Simulation summary

We ran transition-state theory on RPBE with r2SCAN+rVV10's prefactor on a single Cu adatom at a close-packed step, with Ni in every second site of its edge, of Cu(100) (remark: the same calculation in r2SCAN+rVV10 missed its lab check on barriers; the added element's arrangement is assumed; the prefactor is assumed, and may be tenfold off) and found that its rate per path of descending the step by exchange (25 °C) is 270 s⁻¹, its rate per path of descending the step by exchange (100 °C) is 29000 s⁻¹, its rate per path of descending the step by exchange (250 °C) is 6.2e+06 s⁻¹ and its rate per path of descending the step by exchange (400 °C) is 1.2e+08 s⁻¹.